First-principles data

1. ZnCu₂Sc₂ (P4/mbm), (100) slab, film thickness 7.0 Å: MACE-MPA-0 (machine-learned potential) surface energy γ 1.25 J m⁻²
2. NiPt₂Ta (Pmmn), (100) slab, film thickness 6.6 Å: BLYP work function 4.43 eV
3. InAgTe₂ (P2₁): MACE-MPA-0 (machine-learned potential) heat of formation -0.29 eV/atom [lab value: InAgTe2 (I-42d): formation enthalpy -123 kJ/mol, or -0.3187 eV/atom]
4. Ti2NbMoC4 (R-3m): LDA calculated E_g 0.00 eV